Calculations on the reaction cyclo[C(CH₂)CHCCHCH]* → cyclo[C(CH₂)CCCHCH]* + H* on Al-terminated D023-ZrAl₃(110) with harmonic transition-state theory on r2SCAN+rVV10//rev-vdW-DF2 (remark: the same calculation in rev-vdW-DF2 missed its lab check on barriers) yield a log10 of the forward rate constant in s⁻¹ (200 °C) of 4.9, a log10 of the forward rate constant in s⁻¹ (300 °C) of 6.3, a log10 of the forward rate constant in s⁻¹ (400 °C) of 7.4 and a log10 of the backward rate constant in s⁻¹ (300 °C, per site at unit coverages) of 4.4.